Computed values

crystal	space group	system	theory	calculated energy band gap [eV]	experiment
C2SbV	R3m	-	HSE03	0.19	-
INaO4	I41/a	-	PW91	1.42	-
low cristobalite (O2Si)	-	(001) plane strained biaxially by -1.2%	HSE06@PBE	7.39	unstrained O2Si (phase not stated): band gap 9.0 eV (indirect)
AlAs4In3	Cm	-	HSE06@PBE	0.85	-
Nb3O8Ta	Cmmm	using the Nb3VO8 cell parameters	r²SCAN	0.00	-
AlN3Sc2	I4/mmm	+3% strain applied along the [110] axis	r2SCAN0	2.39	-
BeCd2ZnSe4	Pm	+1.5% biaxial strain in the (100) plane	PBE+D3	0.96	-
BeCl2	P-3m1	-	GW (G₀W₀@PBE)	8.20	-
Ta2NbN3	P-6	on the lattice of Ta2VN3	PBE	0.00	-
Mo2TaW	Fm-3m	-	rSCAN	0.00	-
Cd5MgS6	Cm	-	PBE0@PBE	3.08	-
GeSSeSn	Pm	(001) plane strained biaxially by -2%	GLLB-SC	0.84	-
HfLi2O3	C2/m	-	HSE06@PBE	5.95	-
Ge5Si4Sn	I-4m2	-	B3LYP	1.36	-
Nb2S3Se	Pm	-	SCAN	0.00	-
Si11Sn	P3m1	(0001) plane strained biaxially by -0.75%	rSCAN	0.00	-
Mg2O7Zn5	R3m	under 12 GPa	AM05	1.14	-
MnO4W	Cmmm	nonmagnetic calculation	PBE	0.00	-
AlCu	P-1	+2% uniaxial strain along [001]	LDA	0.00	unstrained AlCu (body-centered orthorhombic): band gap 0 eV (metallic, no gap)
O9TeW2	Cmmm	-3.6% strain along the [100] axis, no transverse cell relaxation	HSE06@PBE	2.34	-
AsF2KSr2	P-6m2	under 2 GPa	revPBE	0.00	-
CsGeI6Rb	F-43m	using the CsRbSnI6 cell parameters	rSCAN	0.00	-
AlAsInSb	Pmm2	-	r2SCAN+D3(BJ)	0.41	-
BaCs2HfS4	P-3m1	-	HSE06	0.00	-